Formula	Space group	System	Method	Remark	Substitution energy [eV]
MoRu3Si2	P4/mmm	Co substituting for Ru (13-fold site), 1 in 12	MACE-MPA-0 (machine-learned potential)	-	0.35
C2 La3 N3 Rh2	I4/mmm	Si substitutional on C (Si_C), 1 in 10	r2SCAN	-	-2.12
L12 TaCo3	-	Re substitutional on Ta (Re_Ta), 1 in 8	TM	-	1.00
D024 ZrPt3	P63/mmc	Hf substitutional on Zr (Hf_Zr) (site 2 of 2), 1 in 8	r2SCAN	-	-0.13
Cu3PS2Se2	Pmn21	I substituting for Se (site 1 of 2), 1 in 8	r2SCAN	-	1.06
Ga7AlN6P2	Cm	S substituting for P (next to 1 Al and 3 Ga), 1 in 4	PBEsol+D3(BJ)	doubtful: it includes the strain energy of another functional's geometry	-0.48
C1 N4 Ti8	P-4m2	Hf substitutional on Ti (Hf_Ti) (site 4 of 4), 1 in 16	r2SCAN	-	0.22
Sb1 Si1 V1	P4/nmm	Zr substitutional on vanadium (Zr_V), 1 in 8	HSE06	-	-0.04
ruthenium silver oxide (RuAgO4)	C2/c	Co substitutional on Ru (Co_Ru), 1 in 4	PBEsol	-	1.80
BaAg2SnS3Se	P1	Cu substituting for Ag (site 2 of 2), 1 in 8	r2SCAN+rVV10	doubtful: it includes the strain energy of another functional's geometry	0.03
γ-MoC	P-6m2	Lu substituting for Mo, 1 in 18	BEEF-vdW	doubtful: it includes the strain energy of another functional's geometry	2.45
Nb3B2	P4/mbm	Ge substituting for Nb (6-fold site), 1 in 18	PET-OMat-S (machine-learned potential)	-	3.08
tungsten indium oxide (WInO4)	P21/c	F substitutional on O (F_O) (2-fold site), 1 in 16	PBEsol	-	0.60
Cd1 S2 Se4 Zn5	P1	In substitutional on Zn (In_Zn) (site 5 of 5), 1 in 10	MS-PBEl	doubtful: it includes the strain energy of another functional's geometry	1.36
Sr-Ca-Zn compound SrCa2Zn9	C2/m	Hg substitutional on Zn (Hg_Zn) (site 3 of 3), 1 in 27	r2SCAN+SOC	doubtful: it includes the strain energy of another functional's geometry	-0.30
eta2-AlCu	-	Bi dopant on an Al site (next to 5 Al and 6 Cu), 1-in-15 replacement	PBEsol	-	1.88